Calculated properties

## wurtzite GaN in P63mc, Sb on N's site, charge +2, spin 1, about C1 symmetry, nucleus: N with 4 Ga at 1.90 to 1.98 Å, 3.25 Å from the atom with the most spin, mean of 2 alike
HSE06 results
remark: the ground state is unsure
a_iso(¹⁴N): 5.63 MHz
¹⁴N anisotropic hyperfine constant b (A∥ = a + 2b): 2.53 MHz
¹⁴N nuclear quadrupole coupling constant: 0.54 MHz
quadrupole asymmetry parameter: 0.70
spin density integrated over the atom's Voronoi cell: 0.096 electrons
s-orbital spin population in the atom's PAW sphere: 0.005 electrons

## parallel heterobilayer of PtS2 on HfS2 with AbC AbC stacking, registry given bottom first, anions in caps, strained to a shared lattice constant a
optB86b-vdW results
remark: not checked against measurements
out-of-plane potential difference (top minus bottom, in vacuum): -112.2 mV
interlayer shear frequency ωS in the rigid-layer model: 20.3 cm-1
wavenumber of the rigid-layer breathing mode: 30.8 cm-1

## bare (0001) face of ruthenium, (cyclopentadienyl)tris(dimethylamido)hafnium adsorbed on a full inhibitor layer of 1,3-dimethylimidazol-2-ylidene (bound by IMe → C5H7N2* + ½ H2; 3.8 per nm²), less one molecule per cell,, at a gas pressure of 10 Pa, in a 1.57 nm² simulation cell
transition-state theory on r²SCAN+rVV10 results
remark: not checked against measurements; with estimated vibrations
log10 of the equilibrium fractional coverage by the intact molecule at 250 °C, ignoring reactions: -5.0

## outward migration of nitrogen at Rh(110), N areal density 1.6 nm⁻², from the energetically preferred site 2.15–4.3 Å below the surface to that in the top 2.15 Å
rev-vdW-DF2 results
remark: run without spin, though it may be magnetic
ZPE-uncorrected overall barrier: 1.19 eV
zero-point energy correction to the barrier: -0.01 eV
frequency prefactor evaluated at 300 °C: 6.4e+12 s⁻¹

## IGZO (InGaZnO4) in P2/m, monoclinic, vacancy–Si complex (v_O–Si_Ga), Ga and Zn ordered in rows, charge +1, C1 but nearly Cs symmetry, atom: the defect's Si, with 4 O as neighbours
r2SCAN results
single-atom spring constant k_max along the stiffest direction with all other atoms clamped: 44.1 eV/Å²
intermediate principal value of the onsite force-constant tensor Φii (all other atoms clamped): 41.3 eV/Å²
smallest eigenvalue of the on-site force-constant matrix with all other atoms held fixed: 39.0 eV/Å²

## amorphous HfO2 surface with an F coverage of 6.7 nm⁻², reaction Hf* + 4 F* + 3 SiI4(g) → Hf vacancy + HfFI3(g) + 3 SiFI3(g) at a top Hf atom (originally bonded to 5 F and 1 O), cell area 1.19 nm²
HSE06-D3(BJ)//r²SCAN+rVV10 results
remark: r2SCAN+rVV10 missed its lab check on which materials etch; one patch of a glass that a learned potential made; the surface is metastable, as it has a lower form
overall reaction energy per removed atom: 3.51 eV

## gas-phase oxidative addition of NH3 to Rh(Me-amd)(CO) to give RhH(Me-amd)(NH2)(CO), Me-amd: N,N'-dimethylacetamidinate
ωB97X-D3(BJ) results
remark: a species has a lower, rearranged form
Hirshfeld partial charge on Rh in the reaction product: 0.41 e

## gaseous NBr2, name: nitrogen dibromide
ωB97M-V without VV10//ωB97X-D3(BJ) results
electric dipole moment: 0.94 D

## gaseous ZnMe(NCO)
PBE0-D3(BJ) results
electric dipole moment: 3.92 D
HOMO level: -8.11 eV
computed H-L gap: 7.41 eV
vibrational zero-point energy: 128.1 kJ/mol
entropy at 298 K and standard pressure: 340 J/(mol K)
harmonic vibrational frequency of the most intense IR band: 2379 cm-1

## (3-aminopropyl)triethoxysilane adsorbed on amorphous SiO2 with 4.1 Si-CH3 per nm², 0.69 intact molecules per nm²
rev-vdW-DF2//r²SCAN+rVV10 results
remark: not checked against measurements; one small patch, and a learned potential made the glass
adsorption energy (negative if bound): -0.82 eV

## V_O near the Al2O3/4H-SiC(0001) interface, amorphous Al2O3 on 4H-SiC(000-1) (C face), interface no. 2, 4.3 Å from the interface into the Al2O3, site with 3 Al nearest neighbours
TASK results
remark: one site in one model; not converged with the cell's size; a lower structure may be missing; the same calculation in HSE06 missed its lab check
effective U for charge state +1: 0.21 eV

## clean anatase-TiO2(101) slab, surface O atom (bonded to 2 Ti, and to Hf of the adsorbate; level with the adsorbate-free surface's top heavy atom; one of 2 alike) beside the adsorbed product of the step HfCl3* → HfCl2* + Cl* (earlier: HfCl4 dissociates at its bond to Cl), surface coverage 0.86 nm⁻²
r²SCAN+rVV10 results
remark: the product may have lower forms
distance from O to its nearest bonded Ti neighbour: 1.91 Å
largest bonded O–Ti distance: 2.05 Å
interatomic distance of the O-Hf bond (substrate to adsorbate): 2.03 Å

## the reaction N(CH3)2* → CH3NCH2* + H* on Si/Ti-terminated C54-TiSi2(131) (axes a < b < c)
RPBE//rev-vdW-DF2 results
remark: not checked against measurements
ΔrE for separately adsorbed species: 0.30 eV

## Cu atom inserted into amorphous Y2Si2O7, charge state q = +1, arithmetic mean over cells
HSE06 on r²SCAN geometries results
remark: not checked against measurements; a learned potential made the glass
migration energy barrier to a distance of 10 Å, referenced to the lowest site: 1.54 eV

## a-SiCN:H (21 at.% H, Si46N32C26H28), reaction Si-H + HF → Si-F + H2 of one molecule with one Si-H bond, at one 1.49 Å bond picked as typical, with the attacked Si bonded to H at 1.49, N at 1.81, C at 1.94 and C at 2.13 Å, and the leaving H to 1 Si, in the product
r²SCAN+rVV10 results
remark: the glass is a bond-switching model
separation between the Si under attack and the incoming molecule's F: 1.64 Å

## cobalt disilicide (CoSi2) in Fm-3m, cubic, Ti diffusing by the vacancy mechanism, occupying the Co lattice site, associated with a missing Co atom
PBEsol on r²SCAN geometries results
remark: the same calculation in r2SCAN missed its lab check; an upper bound
Q at fixed vacancy concentration: 1.19 eV